Simulation summary

r²SCAN+rVV10//rev-vdW-DF2 predicts that the elementary step SiH2I2(ads) → SiH2I(ads) + I(ads) on CH2CHCH2-precovered (2.9 nm⁻²) δ-Ni2Si(100) with Ni termination, indexed in the b < a < c setting (slab area 1.05 × 10⁻¹⁴ cm² per cell) (remark: the same calculation in rev-vdW-DF2 missed its lab check on clean surfaces' barriers; the layer rearranges into a higher form than its reference, and a lower one may exist; it may split as it lands; the barrier may be too high, as the path starts above the reactants' lowest state; the saddle has no imaginary mode on a rigid slab; the barrier may be too low, as DFT didn't follow the whole path) has an ETS − EIS, with the adsorbed reactant as initial state of 0.84 eV.